Calculated properties

With rVV10, we obtain for indium monoselenide (InSe) (C2/m, #12) (-4.5% strain along [001], no Poisson relaxation) (remark: doubtful: it relaxed to a cell whose proportions differ from the given one's by over 8%; without LO-TO splitting) a highest zone-center phonon of 207 cm⁻¹. Experiment gives unstrained InSe (γ (3R), R3m) a highest zone-centre phonon of 225 cm⁻¹ (single crystal, A1 nonpolar mode, Raman scattering).
Calculations on PbSiS2Se2 (C2) with r2SCAN meta-GGA yield a lowest optical phonon at the zone centre (negative if imaginary) of 46.45 cm⁻¹, a mean lattice thermal conductivity at 300 K of 2.047 W/(m K) and a mean lattice thermal conductivity at 300 K with a single isotope of each element of 2.073 W/(m K).
Calculations on LaO₂ (I4/mmm, #139) with HSE06 hybrid DFT yield a density of states within about 0.2 eV of the Fermi level of 0.317 states/eV per atom and a mean Fermi velocity of 6.743 10⁵ m/s.
Calculations on MgTa₂Zr (P4mm, #99) with WC (remark: doubtful) yield a mean Fermi velocity of 2.656 10⁵ m/s.
Calculations on CaAg₃Ga₂ (Cmmm, #65) with vdW-DF3-opt2 yield a volume of 19.5 Å³ per atom.
Calculations on AgCuCdSiSe₄ (I4̄, #82) with DFT (PBEsol) yield a lowest optical phonon at the zone centre (negative if imaginary) of 32.55 cm⁻¹.
With r2SCAN meta-GGA, we obtain for HfTiNbGe (P4mm) a lowest optical phonon at the zone centre (negative if imaginary) of 133.2 cm⁻¹.
Calculations on ordered In₀.₂Ga₀.₈Bi (I4̄m2, #119) with r2SCAN meta-GGA yield a formation energy of -0.02 eV per atom.